DFT results

* Sc2STe2 in R-3m, No. 166, -1.6% (0001) biaxial strain: r²SCAN+rVV10 (0001) out-of-plane strain 0.780 %
* Al2Ga4As3Sb3 in P3m1, No. 156, -3% (0001) biaxial strain: N12-SX theoretical minimum direct band gap 0.580 eV